With DFT-PBEsol, we obtain for diffusion of the pair of substitutional S and a vacancy on Ti sites along the (011) twin boundary in C54 TiSi2 (a < b < c) (remark: not checked against measurements; a path might leave an antisite behind; the defect's lowest form includes an antisite, and might come apart) a migration barrier along the easiest direction, referenced to bulk of -0.09 eV and a migration barrier in the easiest direction minus the bulk's, plus the segregation energy of -0.59 eV.